First-principles data

| crystal | system | method | remark | result |
|---|---|---|---|---|
| bcc-Mo Σ11[1-10](332) STGB with Si impurities | substitutional at Mo site, 4.3 solute atoms/nm² | r2SCAN + Landauer transport | this method missed its lab check on pure metals' clean boundaries; the solute changed the boundary's structure; may not be converged | specific resistance added to the clean boundary's 0.097 fΩ m²; specific resistance 1.01 fΩ m²; mean electron reflection probability 54.9 %; Landauer conductance per area 0.5431 ×10¹⁵ S/m² |
| Cl in fcc Cu (at the Σ3 (111)[1-10] coherent twin STGB) | substitutional at Cu site, 1.51 solute atoms/nm² | LAK + Landauer transport | the same calculation in r2SCAN missed its lab check on pure metals' clean boundaries; the solute hardly binds there; the solute's site lies off the boundary plane; may not be converged | specific resistance added to the clean boundary's 0.236 fΩ m²; specific resistance 0.262 fΩ m²; mean electron reflection probability 22.6 %; Landauer conductance per area 0.8631 ×10¹⁵ S/m² |
| sulfur at the Σ5 [001](210) symmetrical tilt grain boundary in fcc iridium | substitutional at Ir site, 3.03 solute atoms/nm² | r2SCAN + Landauer transport | this method missed its lab check on pure metals' clean boundaries; the solute changed the boundary's structure; may not be converged | specific resistance added to the clean boundary's 0.348 fΩ m²; specific resistance 0.803 fΩ m²; mean electron reflection probability 62.2 %; Landauer conductance per area 0.7743 ×10¹⁵ S/m² |
| Ti at the Σ7 (0001) twist grain boundary in hcp Ru | substituting for Ru, 2.26 solute atoms per nm² | LAK + Landauer transport | the same calculation in r2SCAN missed its lab check on pure metals' clean boundaries; the solute changed the boundary's structure; may not be converged | specific resistance added to the clean boundary's 0.054 fΩ m²; specific resistance 0.687 fΩ m²; mean electron reflection probability 53.8 %; Landauer conductance per area 0.7827 ×10¹⁵ S/m² |
| C-doped asymmetric Σ75 (3 -4 0)/(2 -11 10) grain boundary (52.2°) in CsCl-type RuAl | lowest-energy configuration from the search, coverage 4.5 nm⁻² | r2SCAN + Landauer transport | this method missed its lab check on pure metals' clean boundaries; the solute changed the boundary's structure; a lower structure may exist | specific resistance added to the clean boundary's 0.58 fΩ m²; specific resistance 1.92 fΩ m²; mean electron reflection probability (incident from the (3 -4 0) grain) 72.3 %; mean electron reflection probability (incident from the (2 -11 10) grain) 72.4 %; Landauer conductance per area 0.3763 ×10¹⁵ S/m² |
| Ti at the Σ11 (113)[1-10] STGB in fcc Rh | substitutional at Rh site, 1.19 solute atoms/nm² | PBEsol + Landauer transport | the same calculation in r2SCAN missed its lab check on pure metals' clean boundaries; may not be converged | specific resistance added to the clean boundary's 0.047 fΩ m²; specific resistance 0.248 fΩ m²; mean electron reflection probability 36.8 %; Landauer conductance per area 1.484 ×10¹⁵ S/m² |
| P on the Ni site at the Σ3 (111)[1-10] symmetric tilt grain boundary of CsCl-type NiAl | 7.04 solute atoms/nm² | r2SCAN + Landauer transport | this method missed its lab check on pure metals' clean boundaries; the solute changed the boundary's structure; may not be converged | specific resistance added to the clean boundary's 0.336 fΩ m²; specific resistance 1.04 fΩ m²; mean electron reflection probability 52.7 %; Landauer conductance per area 0.5093 ×10¹⁵ S/m² |